DFT results

At the one-shot HSE06 on r2SCAN+rVV10 orbitals and geometries level, a slab model of the monoclinic ZrO2 (-111) surface (P21/c, free-standing, 6 cation layers) (2 substitutional Gd (surface-layer Zr site) and 1 V_O per 44 Å² supercell, clean slab) (remark: not checked against measurements) shows a solution energy relative to bixbyite Gd2O3 and monoclinic ZrO2 of -0.367 eV per Gd.